Computed values

- Zn4P2BrCl [I-42m]: r2SCAN+rVV10 average volume per atom 22.1 Å³/atom
- MnCo5Pt4 [C2]: r2SCAN average volume per atom 13.2 Å³/atom